Computed values

## DyNi4B in P6/mmm
r2SCAN meta-GGA results
plasma frequency ω_p: 3.62 eV
rms electron group velocity at E_F: 4.13 ×10⁵ m/s
interconnect figure of merit ρλ: 16.2 ×10⁻¹⁶ Ω m²
minimum plasma energy ħω_p: 2.77 eV
largest principal value of ω_p: 4.89 eV
ρλ product along the best axis: 9.26 ×10⁻¹⁶ Ω m²